First-principles data

orthorhombic RuIr₂O₇ in Immm
functional: r²SCAN+rVV10
formation energy per atom: -0.89 eV atom⁻¹

orthorhombic NiIrCl₅ in Immm
functional: r²SCAN+U+rVV10
volume: 27.3 Å³ per atom

monoclinic Cu₂ZrGeO₆ in C2/m
functional: r2SCAN
net spin moment: 0.00 Bohr magnetons per atom

In2HfO5 in C2/c
functional: r2SCAN
volume: 13.0 Å³ per atom